{"compound": "Ge₂BiSbSe₅", "space_group": "Cm, no. 8", "method": "r²SCAN", "remark": "doubtful: the cell and its end members may not have kept one structure", "energy relative to the composition-weighted average of Ge₂Bi₂Se₅ and Ge₂Sb₂Se₅ in their Cm forms [meV/atom]": -1.281}